DFT results

r2SCAN gives InN (indium nitride) (F-43m) (-2.4% uniaxial deformation along [111]) a lattice constant a of 4.985 Å, a volumetric mass density of 6.910 g/cm^3, a ⟨d_NN⟩ of 2.151 Å, a shortest In–X distance (X in the first shell) of 2.151 Å, a largest In–ligand distance in the first coordination shell of 2.162 Å and an avg. transverse strain ε_T of 0.617 %. Experiment gives unstrained InN (cubic, F-43m) a = 4.98 Å (300 K) and a density of 6.97 g/cm³ (X-ray). r2SCAN gives LiO8 (Cm) (at 3 GPa) a lattice constant a of 7.808 Å, a b of 5.743 Å, a c lattice constant of 4.864 Å, a volumetric mass density of 2.604 g/cm^3, a ⟨d_NN⟩ of 1.310 Å and a shortest Li–X distance (X in the first shell) of 2.003 Å. HSE06 predicts that MgCdTe2 (magnesium cadmium telluride) (Amm2) has a lattice constant a of 4.659 Å, a b of 9.326 Å, a c lattice constant of 13.01 Å, a volumetric mass density of 4.604 g/cm^3, a ⟨d_NN⟩ of 2.816 Å and a mean interatomic distance between cadmium and its 6 nearest neighbouring atoms of 3.020 Å. PBEsol predicts that the Gd-Ir-Ga compound GdIr2Ga2 (I4/mmm) (+2% uniaxial deformation along [001]) has a lattice constant a of 4.165 Å, a c lattice constant of 10.17 Å, a volumetric mass density of 12.82 g/cm^3, a ⟨d_NN⟩ of 2.603 Å, a shortest Ir–X distance (X in the first shell) of 2.455 Å and a largest Ir–ligand distance in the first coordination shell of 2.455 Å.